Within DFT-r2SCAN, Ba2YAuO4 (barium yttrium gold oxide) (space group P4/mmm) is found to have a calculated band gap of 2.17 eV.

Within DFT-r2SCAN, CsFe2Zn2As3 (space group P4mm) is found to have a volume of 22.2 Å³/atom.

Within HSEsol, CsAgMgSe2 (cesium silver magnesium selenide) (space group I-4m2) is found to have a magnetic moment of 0.00 μB/atom.

Within DFT-r2SCAN, NaLi2Mg3N3 (sodium lithium magnesium nitride) (space group I-4m2) is found to have a formation energy of -0.57 eV/atom.

intermetallic RhZn2 (space group Cmcm) was studied in DFT-r2SCAN, where its formation energy equals -0.43 eV/atom.

Zr4Os5Si3 (zirconium osmium silicide) (space group Amm2) was studied in DFT-PBE, where its volume equals 16.3 Å³/atom.

TlSr2GdTe4 (thallium strontium gadolinium telluride) (space group I4/mmm) was studied in DFT-r2SCAN, where its largest atomic moment equals 7.04 μB, its magnetisation equals 0.00 T and its lead of parallel spins over the best other order equals -6 meV per magnetic atom.

Within DFT-PBEsol, Na5Mg3Mn2Se10 (space group C2/m) (remark: the magnetic order is undecided) is found to have a largest atomic moment of 2.90 μB, a magnetisation of 0.16 T, a size of the spin polarisation at Fermi level of 1 % and a lead of parallel spins over the best other order of 2 meV per magnetic atom.